Calculations on hexagonal CN4Nb3Ta2 (P-6m2) with hybrid DFT (HSE06) (remark: doubtful: it includes the strain energy of another functional's geometry) yield a heat of formation of -1.1 eV/atom.